Simulation summary

Formula & Space group & Case & Functional & Remark & Density of electronic states g(E) within roughly 0.2 eV on either side of the Fermi level [states/eV per atom] \\
\hline
Ti$_6$BSi$_2$ & P$\bar{6}$2m, No. 189 & +3% biaxial strain in the (0001) plane, other dimensions held & DFT-r2SCAN & - & 0.581 \\
rock-salt YSb & - & at 4.5 GPa & DFT (LDA) & - & 0.148 \\
ScHg2SbO6 & Fm-3m & - & DFT-PBEsol & doubtful & 0.202 \\
Hf3S3Te2Se & P31m & +2% uniaxial strain along [11-20], other dimensions held & PBE+D3(BJ) & doubtful & 0.066 \\